Within r²SCAN+rVV10, Sc2ZrZn in P4/mmm is found to have a mean density of states in a window of roughly ±0.2 eV centred on E_F of 0.983 states/eV per atom.
Within LDA, CuCrSe2 in R3m is found to have a mean density of states in a window of roughly ±0.2 eV centred on E_F of 0.206 states/eV per atom, an avg. Fermi velocity v_F of 1.914 10⁵ m/s, a near-E_F spin polarization of 84.74 % and a highest spin magnetic moment among all atomic sites of 2.774 μB.
Within PBEsol, NbVMo2 in P4/mmm is found to have a mean density of states in a window of roughly ±0.2 eV centred on E_F of 0.656 states/eV per atom, an avg. Fermi velocity v_F of 6.657 10⁵ m/s, a Hill shear modulus of 81.72 GPa, an E_VRH of 219.8 GPa, a C11 of 343.6 GPa and a C12 of 212.3 GPa.
Within PBEsol, CaZnAl4 in F-43m (in the unit cell of CaMgAl4) is found to have a mean density of states in a window of roughly ±0.2 eV centred on E_F of 0.476 states/eV per atom, an intraband plasma frequency ω_p (isotropic average) of 6.054 eV and a (ρλ)_avg over directions of 11.33 10⁻¹⁶ Ω m².
Within SCAN, HfRuRhGa in F-43m (+3% equibiaxial strain in (001)) is found to have a mean density of states in a window of roughly ±0.2 eV centred on E_F of 0.106 states/eV per atom, an energy difference ΔE with respect to the unstrained lattice of 33.79 meV/atom and a mean in-plane stress (negative in compression) of 11.54 GPa.
Within HSE06, CaAu5Zn in I-4m2 (in the unit cell of SrAu5Zn) (remark: doubtful) is found to have a mean density of states in a window of roughly ±0.2 eV centred on E_F of 0.313 states/eV per atom.
V2MoCu in P4/nmm was studied in HSE12, where its mean density of states in a window of roughly ±0.2 eV centred on E_F equals 0.420 states/eV per atom.
Within HSE06, Rh2CdGa3 in Fmmm is found to have a mean density of states in a window of roughly ±0.2 eV centred on E_F of 0.356 states/eV per atom, a Hill shear modulus of 52.31 GPa, an E_VRH of 137.5 GPa, a ν_H of 0.314, a polycrystalline P-wave velocity of 4.867 km s⁻¹ and a polycrystalline transverse sound velocity of 2.533 km s⁻¹.
Sc2CuAl3 in Cm (in the unit cell of Y2CuAl3) was studied in rVV10, where its mean density of states in a window of roughly ±0.2 eV centred on E_F equals 0.748 states/eV per atom.
Within HSE06, CdZn4Al2 in C2/m (remark: doubtful) is found to have a mean density of states in a window of roughly ±0.2 eV centred on E_F of 0.290 states/eV per atom.
Within LDA, HfTiMnIr in P4mm is found to have a mean density of states in a window of roughly ±0.2 eV centred on E_F of 0.235 states/eV per atom and an avg. Fermi velocity v_F of 4.096 10⁵ m/s.
Within HSE06, Ag4Cd in Immm (on the lattice of Ag4Zn) is found to have a mean density of states in a window of roughly ±0.2 eV centred on E_F of 0.218 states/eV per atom.